1. gaseous TiFCl, name: chlorofluorotitanium: r2SCAN-D4//ωB97X-D3(BJ) vertical ionization energy 8.12 eV
2. tetragonal Al5Ni2Zr (I4/mmm): r2SCAN + Boltzmann transport with electron-phonon scattering (remark: this method missed its lab check) ρ_a(295 K), phonon-limited 10.9 μΩ-cm, electrical resistivity due to phonon scattering at 295 K, current along c 25.1 μΩ-cm, resistivity due to phonon scattering at T = 295 K (1/σ_avg, with σ averaged over directions) 13.5 μΩ-cm, electron mean free path λ at 295 K, from the ρλ product and the phonon-limited resistivity 12.6 nm
3. boron-doped Al0.67Sc0.33N, hexagonal BN-like polymorph with planarity enforced, 16.7% cation-site doping, clamped to the wurtzite phase's (0001) plane at -1% biaxial strain, one quasi-random Al24Sc16B8N48 cell: r2SCAN meta-GGA (remark: not checked against measurements) ΔE vs. wurtzite film 234.6 meV per formula unit
4. hexagonal lanthanum sesquioxide, O-O pair (O(i)–O(i)), in its lowest form at each charge: r2SCAN meta-GGA (remark: not checked against measurements) lowest eigenvalue of the elastic dipole tensor in charge state -2, with the Fermi level at the VBM (positive for lattice expansion) 11.4 eV, middle eigenvalue of the elastic dipole tensor, charge state -2, E_F at the valence band maximum (positive for lattice expansion) 22.3 eV, highest elastic dipole principal value for the defect with charge -2, Fermi level at the top of the valence band (expansion positive) 24.8 eV
5. Zr (P63/mmc), O migration by the interstitial mechanism, in the slowest direction, nearly isotropic: r2SCAN + harmonic transition-state theory (remark: this method missed its lab check on diffusivities) log₁₀ D (D in m²/s) at 100 °C -33.6, log₁₀ D (D in m²/s) at 400 °C -21.3, log₁₀ D (D in m²/s) at 800 °C -15.7, Arrhenius activation energy E_a of diffusion at 400 °C 2.03 eV, log10 of the diffusion pre-exponential factor D_0 (m²/s) at 400 °C -6.1
6. one Mo atom on free-standing monolayer 1H-MoTe2 with one Mo vacancy: r2SCAN+rVV10 (remark: not checked against measurements; a trap on the path costs more to leave; leaving the opening costs more) through-sheet diffusion barrier from where the atom lands 0.25 eV
7. an intermediate of the gas-phase ligand exchange MoH2Cp2 + Al(CH3)3 → MoH2(CH3)Cp + Al(CH3)2Cp, singlet, with both the old and the new bonds: r2SCAN-D4//ωB97X-D3(BJ) (remark: not checked against measurements) 298 K enthalpy referenced to the isolated reactants 150.2 kJ/mol
8. a-InGaZnO4 (cooling rate 3 K/ps), Ga atom (with a share of the trapped electrons; neighbours O at 1.90, 1.94 and 1.97 Å; nearest metal In at 2.71 Å; 1.58 Å from the defect) at an O vacancy holding one H (charge -1; as H on metal; the missing O was bonded to 1 In and 2 Ga; nearest metals Ga at 1.6 Å, In at 1.6 Å, Ga at 2.2 Å, In at 3.1 Å and Ga at 3.6 Å): LAK ΔSCF on r2SCAN geometries (remark: not checked against measurements; a learned potential made the glass; metals trap two of the electrons, and in HSE06 such forms are almost never as stable as charge +1; without the cell's charged background, about 0.2 eV higher per unit of positive charge) Ga 2p core-level shift (CLS) from the mean Ga binding energy in the pristine film -0.47 eV
9. CaAu5 (F-43m), r2SCAN structure: r2SCAN with spin–orbit coupling + Boltzmann transport with a constant relaxation time (remark: the same calculation in r2SCAN missed its lab check on Hall coefficients for a constant mean free path) ordinary Hall coefficient R_0 in the weak-field limit at 295 K (negative for electron-like carriers) -5.50 ×10⁻¹⁰ m³/C
10. gas-phase ion-pair formation e⁻ + GaF3(SMe2) → GaF3⁻ + Me2S⁺ + e⁻: PBE0-D3(BJ)//ωB97X-D3(BJ) (remark: not checked against measurements) thermochemical threshold at 0 K 7.93 eV
11. antipolar Pbca phase of ZrO2 with Sc and Nb substituted on 3.12% and 3.12% of the cation sites, respectively, stress-free, one quasi-random Zr30ScNbO64 cell: r2SCAN+rVV10 (remark: not checked against measurements) min(a_pc, b_pc, c_pc) 5.024 Å, intermediate axis length of the pseudocubic unit cell 5.078 Å, pseudocubic long-axis length 5.253 Å
12. S interstitial at the asymmetric Σ75 (3 -4 0)/(2 -11 10) grain boundary in fcc Cu (misorientation 52.2°), site ranked 1 of 62 from the most stable by a learned potential, 1.04 solute atoms per nm²: r2SCAN meta-GGA (remark: not checked against measurements; the solute changed the boundary's structure) solute energy relative to that at its most favourable site in bulk Cu (negative values indicate a segregation tendency) -1.09 eV